MoNb5 (No. 65), ε = -3.6% along [010], all other strain components zero by MACE-MPA-0 (machine-learned potential) => frequency of the lowest Γ-point optical mode (negative values denote imaginary frequencies) 135.2 1/cm